Crystal	Space group	System	Functional	Remark	Result
LiBSnO4	I-4	-	optPBE-vdW	-	bulk modulus K 81 GPa
ZrTi2AgN	P4/mmm	+1% uniaxial strain parallel to [110]	DFT (LDA)	-	N(E) within ~0.2 eV of EF 0.906 states/eV per atom; elastic strain energy 1.080 meV per atom; uniaxial normal stress (compression negative) 2.340 GPa
Ti2TaBi	P4/mmm	-	PET-OMat-S (machine-learned potential)	-	C44 58.77 GPa; Hill-averaged Poisson ratio 0.308; longitudinal acoustic velocity (polycrystalline average) 4.202 km s⁻¹; S-wave velocity of the polycrystalline material 2.215 km s⁻¹; θD from elastic constants 275.8 K
Mg2Zn4Se3S2Te	P1	-	PET-MAD-S 1.6 (machine-learned potential)	-	formation energy -1.05 eV per atom
CdAlSbSe	R3m	-3.6% biaxial strain in the (0001) plane, other dimensions held	DFT (LDA)	-	elastic strain energy 32.27 meV per atom; mean in-plane normal stress in the tension-positive convention -5.604 GPa
TiSn2Se6	C2/m	-	DFT (LDA)	without LO-TO splitting	highest phonon wavenumber at q = 0 (without LO–TO splitting) 272 cm-1
Cs2SnHgBr6	R-3	biaxially strained by +1.2% in the (0001) plane	DFT-r2SCAN	-	elastic strain energy 1.088 meV per atom; mean in-plane normal stress in the tension-positive convention 0.383 GPa
Ti3Te	Cmcm	-	DFT-HSE06	-	formation energy -0.38 eV per atom
BeCdGe2Bi4	I-4	-	SG4	-	cell volume per atom 30.7 Å3/atom
Ba2GaVO6	Fm-3m	-	PET-MAD-S 1.6 (machine-learned potential)	-	bulk modulus K 170 GPa
ZnCdTe2	P-4m2	(2,2) superlattice	DD-r2SCANH	-	theoretical band gap Eg 2.06 eV
SrPtZn	P4/nmm	-	PET-MAD-S 1.6 (machine-learned potential)	-	C44 35.26 GPa; Hill-averaged Poisson ratio 0.312; longitudinal acoustic velocity (polycrystalline average) 3.241 km s⁻¹; S-wave velocity of the polycrystalline material 1.695 km s⁻¹; θD from elastic constants 198.5 K